First-principles data

crystal, system, method, remark, thermodynamic charge-state transition energy (+2/+1) measured from the valence band top of amorphous In2O3 [eV]
substitutional Si on an In site near the amorphous HfO2/amorphous In2O3 interface, "3.1 Å deep in a-In2O3, measured from interface 1", TASK, one site in one model; one charge is only metastable; the glass itself may hold the carrier; includes a wider rearrangement of the stack; the same calculation in HSE06 missed its lab check, -0.26